hcp/bcc Ru(0001)/Mo(001) heterointerface, stack order bottom → top, 5:3 coincidence-lattice match, strained by at most 2.6%, twist angle 14° between consecutive crystals' close-packed rows by RPBE (remark: the same calculation in r2SCAN missed its lab check; an idealized interface; a lower structure may exist) -> work of adhesion (between the lower Ru and the upper Mo) 4.03 J/m²
gas-phase protolysis MoH2Cp2 + HI → MoHCp2I + H2 by PBE0-D3(BJ)//ωB97X-D3(BJ) (remark: the same calculation in ωB97M-V missed its lab check on activation energies) -> activation enthalpy at 298 K (from separated reactants, singlet path) 65.5 kJ/mol